First-principles data

HSE06 hybrid DFT predicts that oxygen vacancy near the a-La2O3/a-SiO2 interface (d = 4.1 Å from interface 1 into a-La2O3, local coordination 4 × La) (remark: one site in one model; a nearby site is lower; a lower state of another sort isn't counted; a lower structure may be missing; this method missed its lab check) has a +2/+1 CTL referenced to the VBM of amorphous La2O3 of 3.28 eV, a (+2/+1) charge transition level below the CBM of amorphous La2O3 of 1.45 eV, a +2/+1 CTL referenced to the VBM of amorphous SiO2 of 5.40 eV and a (+2/+1) charge transition level below the CBM of amorphous SiO2 of 2.07 eV.